Simulation summary

Formula & Space group & System & Theory & Remark & Ionization potential [eV] \\
\hline
double perovskite Sr2CrTaO6 & - & (100) facet, top layer Sr2O2, then CrTaO4, from the bulk band edges & DFT-HSE06 & - & 4.28 \\
stannite Cu2CdSnS4 & I-42m, No. 121 & (102) facet, top layer 2 S, then Cu2CdSn, from the bulk band edges & DFT-HSE06 & - & 5.77 \\
ZnSiAsP & Cc, No. 9 & (010) facet, top layer SiP, then ZnAs, from the bulk band edges & DFT-r2SCAN & - & 5.38 \\
La11Y5O24 & C2 & (001) surface, ending in LaO2 over La2O, from the bulk band edges & DFT-HSE06 & - & 4.76 \\
CaPd3Ti4O12 & Im-3 & (110) surface, ending in 2 O over O, from the bulk band edges & DFT-HSE06 & - & 6.81 \\
Y2Cu2O5 & Pnma, No. 62 & (001) facet, top layer CuO2, then Y2CuO3, from the bulk band edges & DFT-r2SCAN & - & 4.74 \\
Ba2SiTe2S2 & P21/m, No. 11 & (10-4) facet, top layer Ba0.5Te0.5 (out of Ba2SiTe2S2), then a half layer of Ba2SiTe2S2, Ba1.5SiTe1.5S2 (out of Ba2SiTe2S2) and Ba2SiTe2S2, from the bulk band edges & r2SCAN+rVV10 & - & 3.57 \\
Ba2GeSb4S10 & P42/mbc, No. 135 & (001) facet, top layer 2 S, then Sb4S2, from the bulk band edges & DFT-HSE06 & - & 6.01 \\
schafarzikite-type MnSb2O4 & - & (210) facet, top layer a half layer of Mn, then SbO2, from the bulk band edges & r2SCAN+U & - & 4.69 \\
MgZnMnF6 & P-31c, No. 163 & (10-11) facet, top layer F, then Zn and F, from the bulk band edges & DFT-HSE06 & - & 7.64 \\
VSbO4 & I41md, No. 109 & (100) facet, top layer O, then VSbO2, from the bulk band edges & DFT-HSE06 & - & 6.56 \\
C7H9BrCuN & C2/c, No. 15 & (111) facet, top layer H (out of CH2), then a half layer of H, HBr (out of H2Br), a half layer of C2H2, H (out of H2Br), a half layer of H, CH, 2 H, CH (out of CH2), C, 2 C, CuC, 3 H, C, N and CuCH2Br, from the bulk band edges & DFT-HSE06 & - & 4.96 \\
AlMoO4 & Cmmm, No. 65 & (010) facet, top layer O, then AlMoO2, from the bulk band edges & r2SCAN+U & - & 6.82 \\
Y2ZnS4 & Pnma, No. 62 & (121) facet, top layer S, then 2 S, from the bulk band edges & DFT-r2SCAN & - & 6.42 \\
RhSbO4 & I41md & (101) surface, ending in Sb over O, from the bulk band edges & DFT-r2SCAN & - & 4.58 \\
rhombohedral Al4C3 & R-3m, No. 166 & (10-11) facet, top layer Al, then C, Al and C, from the bulk band edges & DFT-HSE06 & - & 4.69 \\
C12H12Dy2N2O16 & P-1, No. 2 & (101) facet, top layer a half layer of H, then O, from the bulk band edges & r2SCAN+rVV10 & 4f levels left out & 7.04 \\
Sr4OCl6 & P63mc, No. 186 & (10-10) facet, top layer Cl, then 2 Cl, from the bulk band edges & DFT-HSE06 & - & 7.41 \\
Cu(OH)F & P21/c, No. 14 & (010) facet, top layer CuF, then OH, from the bulk band edges & DFT-HSE06 & - & 7.65 \\
Cu2InGaSe4 & I-4, No. 82 & (101) facet, top layer Se, then Ga, from the bulk band edges & DFT-HSE06 & - & 5.69 \\
Cu4Mo5O17 & P-1 & (100) surface, ending in half a plane of O over O, half a plane of O and O, from the bulk band edges & DFT-r2SCAN & - & 5.83 \\
Ba4Mg(CN2)4F2 & P21/c, No. 14 & (010) facet, top layer a half layer of N, then 2 Ba, from the bulk band edges & DFT-r2SCAN & - & 4.80 \\
pyrite-type PtP2 & - & (110) facet, top layer P, then Pt2P2, from the bulk band edges & DFT-HSE06 & - & 5.65 \\
LaAsS3 & Pna21, No. 33 & (100) facet, top layer S (out of AsS), then As (out of AsS), La, S, S, S, S, La, AsS, AsS and La, from the bulk band edges & DFT-r2SCAN & - & 5.01 \\